Calculated properties

DFT-PBEsol predicts that Nb4SbAsN2 [Pc] has an avg. NN distance at the N site (6 neighbors) of 2.310 Å.